Calculations on CaInTaO5 [C2/c] with r2SCAN meta-GGA yield a calculated lowest direct energy gap with spin–orbit effects of 3.45 eV.

With r2SCAN meta-GGA, we obtain for K5AuF8 [I-4] a calculated lowest direct energy gap with spin–orbit effects of 2.27 eV.